First-principles data

[DFT (r2SCAN)] Sc2Cu2Al (P4/mbm): width of hyperbolic range = 0.00 eV, mean interband ε2 from 800 to 2500 nm = 34
[DFT (r2SCAN)] LaIrPd (Imma): width of hyperbolic range = 0.00 eV, mean interband ε2 from 800 to 2500 nm = 39
[DFT (r2SCAN)] Zr₆RuSn₂ (P6̄2m): width of hyperbolic range = 0.00 eV, mean interband ε2 from 800 to 2500 nm = 32
[DFT (r2SCAN)] SrMgRh (P6̄2m): width of hyperbolic range = 0.00 eV, mean interband ε2 from 800 to 2500 nm = 41
[DFT (r2SCAN)] CaAg₆Ga₄ (P6̄m2): width of hyperbolic range = 0.00 eV, mean interband ε2 from 800 to 2500 nm = 50
[DFT (r2SCAN)] MgRuGe (I4mm): width of hyperbolic range = 0.00 eV, mean interband ε2 from 800 to 2500 nm = 7.1
[DFT (r2SCAN)] ScCo₂RhB (P4/mmm): width of hyperbolic range = 0.00 eV, mean interband ε2 from 800 to 2500 nm = 28
[DFT (r2SCAN)] YPdCuZn (R3m): width of hyperbolic range = 0.00 eV, mean interband ε2 from 800 to 2500 nm = 26
[DFT (r2SCAN)] Y₃Ni₄Ga₂ (C2/m): width of hyperbolic range = 0.00 eV, mean interband ε2 from 800 to 2500 nm = 38
[DFT (r2SCAN)] Sc5Pt4Sn (P4/mmm): width of hyperbolic range = 0.00 eV, mean interband ε2 from 800 to 2500 nm = 34
[DFT (r2SCAN)] Mg₂TiPt₉ (P4/mmm): width of hyperbolic range = 0.00 eV, mean interband ε2 from 800 to 2500 nm = 35
[DFT (r2SCAN)] BaMg₅In₂ (Immm): width of hyperbolic range = 0.00 eV, mean interband ε2 from 800 to 2500 nm = 27
[DFT (r2SCAN)] Ti₂Zn₂Ga (Cmmm): width of hyperbolic range = 0.00 eV, mean interband ε2 from 800 to 2500 nm = 42
[DFT (r2SCAN)] Zn₂Ga₈Sn (Cmmm): width of hyperbolic range = 0.00 eV, mean interband ε2 from 800 to 2500 nm = 85
[DFT (r2SCAN)] Sr₄Ir₂Ga₃ (C2/m): width of hyperbolic range = 0.00 eV, mean interband ε2 from 800 to 2500 nm = 29
[DFT (r2SCAN)] SrCu₂ZnAl (Imm2): width of hyperbolic range = 0.00 eV, mean interband ε2 from 800 to 2500 nm = 35
[r²SCAN+rVV10] Ba₂PtAuN (P4/mmm): width of hyperbolic range = 0.41 eV, mean interband ε2 from 800 to 2500 nm = 17
[r²SCAN+rVV10] Sr₃La₃YTe₈ (R3̄m): width of hyperbolic range = 0.00 eV, mean interband ε2 from 800 to 2500 nm = 1.6
[DFT (r2SCAN)] Y3Mg3IrCu2 (P-62m): width of hyperbolic range = 0.00 eV, mean interband ε2 from 800 to 2500 nm = 39
[DFT (r2SCAN)] CaPt₃Ge (P4mm): width of hyperbolic range = 0.00 eV, mean interband ε2 from 800 to 2500 nm = 30
[DFT (r2SCAN)] SrMg₂Ni₂ (I4/mmm): width of hyperbolic range = 0.00 eV, mean interband ε2 from 800 to 2500 nm = 26
[DFT (r2SCAN)] CuAg₈ (Immm): width of hyperbolic range = 0.00 eV, mean interband ε2 from 800 to 2500 nm = 1.0
[DFT (r2SCAN)] SrAg2Sn2 (I4/mmm): width of hyperbolic range = 0.00 eV, mean interband ε2 from 800 to 2500 nm = 25
[DFT (r2SCAN)] Sc₂Mg₂Ag₃ (R3̄m): width of hyperbolic range = 0.00 eV, mean interband ε2 from 800 to 2500 nm = 43
[DFT (r2SCAN)] LaY3 (P63/mmc): width of hyperbolic range = 0.00 eV, mean interband ε2 from 800 to 2500 nm = 34
[DFT (r2SCAN)] Mg₃In₇ (C2/m): width of hyperbolic range = 0.00 eV, mean interband ε2 from 800 to 2500 nm = 85
[DFT (r2SCAN)] YIr₂ (P6₃/mmc): width of hyperbolic range = 0.00 eV, mean interband ε2 from 800 to 2500 nm = 60
[r²SCAN+rVV10] Sr₂BiTe (Cmcm): width of hyperbolic range = 0.74 eV, mean interband ε2 from 800 to 2500 nm = 1.7
[DFT (r2SCAN)] BaMg₃Ag₂ (C2/m): width of hyperbolic range = 0.00 eV, mean interband ε2 from 800 to 2500 nm = 44
[DFT (r2SCAN)] Ca5Ga2Sn5 (C2/m): width of hyperbolic range = 0.06 eV, mean interband ε2 from 800 to 2500 nm = 29
[r²SCAN+rVV10] Ca₃LaY₂Te₆ (C2/m): width of hyperbolic range = 0.00 eV, mean interband ε2 from 800 to 2500 nm = 2.9
[DFT (r2SCAN)] Sr₄Au₂In₅ (P2/m): width of hyperbolic range = 0.00 eV, mean interband ε2 from 800 to 2500 nm = 38